First-principles data

According to DFT (LDA), NiAu2Zn intermetallic (I-4m2, No. 119) has a density of states within about 0.2 eV of the Fermi energy of 0.372 states/eV per atom and a Fermi velocity averaged over the Fermi surface of 7.167 10⁵ m/s.
At the HSE06+D3 level, Sc2Cl2IBr3 (P1) shows a maximum zone-centre phonon frequency ω_max of the modelled cell of 325.4 1/cm and a mixing energy relative to ScClI2 and ScClBr2 in the C2/m structure of 3.486 meV/atom.
At the rVV10 level, Hf1 S3 Te1 Zr1 (P3m1, No. 156) ((0001) in-plane biaxial strain of +1.5%, no out-of-plane cell relaxation) (remark: without LO-TO splitting) shows an ω_max(Γ) of 303 1/cm.
Experiment gives unstrained Mg2 O4 Si1 (Pnma) a static permittivity of 6.4 (ceramic, at 8 GHz). According to DFT-PBEsol, Mg2 O4 Si1 (P-3m1, No. 164) (+2.4% axial strain in the [11-20] direction) has an εs of 8.5.